First-principles data

formula & space group & method & lowest ω$_{opt}$(Γ) (< 0 if imaginary) [cm^-1] \\
\hline
AgInSr & Imm2, orthorhombic & PBEsol & 63.80 \\